DFT results

LaYPS(11-20) (No. 160) (10.1-Å-thick slab) was studied in r2SCAN meta-GGA, where its density of states within about 0.2 eV of the Fermi level equals 0.384 states/eV per atom. Within BEEF-vdW, Ni<sub>4</sub>Au<sub>3</sub>(100) (No. 139) (4.1-Å-thick slab) is found to have a density of states within about 0.2 eV of the Fermi level of 0.955 states/eV per atom, a spin polarisation near the Fermi level of -63.01 % and a largest spin moment on one atom of 0.773 μB. Within GAM, Pd<sub>7</sub>Cu<sub>4</sub>Ga(10-10) (No. 164) (11.0-Å-thick slab) is found to have a density of states within about 0.2 eV of the Fermi level of 0.405 states/eV per atom. A (111)-oriented film of Mg<sub>3</sub>Ga (≈12-Å-thick layer) was studied in DFT-LDA (remark: doubtful), where its density of states within about 0.2 eV of the Fermi level equals 0.406 states/eV per atom.